DFT results

HSE06 run on FrY2F7 [Cmmm], neutral Y vacancy, 30-atom cell finished: avg. 1NN radial relaxation around the defect (+ outward, − inward) = 0.020 Å, maximum host-atom displacement = 0.606 Å
PBEsol+D3(BJ) run on Ga2AlSb3 [Pmm2], Ga-site Sn (SnGa) (site 2 of 3), substitution level 1/8 (remark: doubtful: it includes the strain energy of another functional's geometry) finished: substitution energy E_sub = 0.80 eV
PET-OMat-S (machine-learned potential) run on Mo2Co3Pt4 [C2/m] finished: Voigt–Reuss–Hill shear modulus = 105.5 GPa, polycrystalline Young's modulus (Hill) = 274.6 GPa, frequency of the highest optical mode at Γ in the computed cell = 227.4 cm^-1, νH = 0.302, polycrystalline longitudinal elastic wave velocity vl = 4.936 km/s, vt (polycrystal) = 2.631 km/s
r²SCAN run on La3InSn3 (100) [C2/m], t_film = 11.4 Å finished: nearest-neighbor distance averaged over all atoms = 3.124 Å, separation of the film's two opposite outermost atomic planes = 10.99 Å, minimum interatomic distance = 2.933 Å